Simulation summary

With r²SCAN, we obtain for RhIrP (F-43m, No. 216) a mean net atomic charge of Rh from Bader analysis of 0.01 e, a mean net atomic charge of Ir from Bader analysis of -0.22 e and a mean net atomic charge of P from Bader analysis of 0.21 e.

With r²SCAN, we obtain for YPt6In (P4/mmm, No. 123) a mean net atomic charge of Y from Bader analysis of 1.80 e, a mean net atomic charge of Pt from Bader analysis of -0.49 e and a mean net atomic charge of In from Bader analysis of 1.13 e.

With r2SCAN+rVV10, we obtain for C15H14BrNO3 (P-1, No. 2) a mean net atomic charge of C from Bader analysis of 0.26 e, a mean net atomic charge of H from Bader analysis of 0.06 e, a mean net atomic charge of O from Bader analysis of -1.16 e, a mean net atomic charge of N from Bader analysis of -1.29 e and a mean net atomic charge of Br from Bader analysis of -0.07 e.

With r²SCAN, we obtain for Ag3AuIn (Pnma, No. 62) a mean net atomic charge of Ag from Bader analysis of 0.01 e, a mean net atomic charge of Au from Bader analysis of -0.49 e and a mean net atomic charge of In from Bader analysis of 0.46 e.

Calculations on La3YN4 (Pm-3m, No. 221) with r²SCAN yield a mean net atomic charge of La from Bader analysis of 1.81 e, a mean net atomic charge of Y from Bader analysis of 1.97 e and a mean net atomic charge of N from Bader analysis of -1.85 e.

Calculations on NiPd6Sb (C2/m, No. 12) with r²SCAN yield a mean net atomic charge of Ni from Bader analysis of 0.40 e, a mean net atomic charge of Pd from Bader analysis of -0.18 e and a mean net atomic charge of Sb from Bader analysis of 0.66 e.

Calculations on Ti3CBi (Cmcm, No. 63) with r²SCAN yield a mean net atomic charge of Ti from Bader analysis of 1.20 e, a mean net atomic charge of C from Bader analysis of -2.25 e and a mean net atomic charge of Bi from Bader analysis of -1.35 e.

With r²SCAN, we obtain for Li2GeSeS2 (Cmc21, No. 36) a mean net atomic charge of Li from Bader analysis of 0.89 e, a mean net atomic charge of Ge from Bader analysis of 1.29 e, a mean net atomic charge of Se from Bader analysis of -0.78 e and a mean net atomic charge of S from Bader analysis of -1.14 e.

With r²SCAN, we obtain for CaSc3Zn4 (P4/mmm, No. 123) a mean net atomic charge of Ca from Bader analysis of 1.28 e, a mean net atomic charge of Sc from Bader analysis of 1.43 e and a mean net atomic charge of Zn from Bader analysis of -1.39 e.

Calculations on Li4AlRuO6 (C2, No. 5) with r²SCAN yield a mean net atomic charge of Li from Bader analysis of 0.90 e, a mean net atomic charge of Al from Bader analysis of 2.58 e, a mean net atomic charge of Ru from Bader analysis of 2.08 e and a mean net atomic charge of O from Bader analysis of -1.38 e.

Calculations on HfTi2Si (Cmcm) with r²SCAN yield a mean net atomic charge of Hf from Bader analysis of 0.72 e, a mean net atomic charge of Ti from Bader analysis of 0.74 e and a mean net atomic charge of Si from Bader analysis of -2.20 e.

Calculations on La2NiAu3Sn4 (P-4m2) with r²SCAN yield a mean net atomic charge of La from Bader analysis of 1.60 e, a mean net atomic charge of Ni from Bader analysis of -0.44 e, a mean net atomic charge of Au from Bader analysis of -1.16 e and a mean net atomic charge of Sn from Bader analysis of 0.18 e.

Calculations on ordered LaPt2As0.5P1.5 (P-4m2, No. 115) with r²SCAN yield a mean net atomic charge of La from Bader analysis of 1.68 e, a mean net atomic charge of Pt from Bader analysis of -0.65 e, a mean net atomic charge of As from Bader analysis of -0.02 e and a mean net atomic charge of P from Bader analysis of -0.24 e.

With r²SCAN, we obtain for CaYbH2Cl2 (P4mm, No. 99) a mean net atomic charge of Ca from Bader analysis of 1.54 e, a mean net atomic charge of Yb from Bader analysis of 1.55 e, a mean net atomic charge of H from Bader analysis of -0.72 e and a mean net atomic charge of Cl from Bader analysis of -0.83 e.

With r²SCAN, we obtain for chromium monosilicide (P213, No. 198) a mean net atomic charge of Cr from Bader analysis of 0.47 e and a mean net atomic charge of Si from Bader analysis of -0.47 e.

Calculations on C6H7NO3S (P21/c, No. 14) with r2SCAN+rVV10 yield a mean net atomic charge of C from Bader analysis of 0.01 e, a mean net atomic charge of H from Bader analysis of 0.28 e, a mean net atomic charge of O from Bader analysis of -1.41 e, a mean net atomic charge of N from Bader analysis of -1.20 e and a mean net atomic charge of S from Bader analysis of 3.40 e.